Simulation summary

Formula  System  Theory  Length of its H-Si bond to the surface (before the kick) [Å]  Bader charge of the kicked H (before the kick) [e]
H/Si(100)-(2×1) (1 H per dimer atom) + HF (2.5 nm⁻²)  recoil ejection of H from the surface, kick along the outward normal to the H atom, which has 1 H-Si bond to the surface and lies 0.31 Å below the highest atom, 1.18 nm² cell at 0 K  r2SCAN  1.49  -0.60